Simulation summary

harmonic transition-state theory on rev-vdW-DF2 run on the reaction Mo((CH3)3CNH)(NH)* → Mo((CH3)3CN)(NH)* + H* on Mo/N-terminated β-Mo2N(001) (remark: this method missed its lab check on barriers; the barrier may be too low, as DFT didn't follow the whole path) finished: log10 of the forward rate constant in s⁻¹ (200 °C) = 6.6, log10 of the forward rate constant in s⁻¹ (300 °C) = 7.8, log10 of the forward rate constant in s⁻¹ (400 °C) = 8.6
PW6B95-D3(BJ)//ωB97X-D3(BJ) run on formation of WOCl2 and CO2 from WO2Cl2 and CO by gas-phase O-atom transfer (remark: the same calculation in ωB97M-V missed its lab check on activation energies; strong spin-orbit coupling is left out) finished: activation enthalpy at 298 K (from separated reactants, triplet path) = 285.0 kJ/mol